DFT results

r²SCAN run on cinnabar-type mercury monoxide finished: r2SCAN-calculated ε_inf = 5.72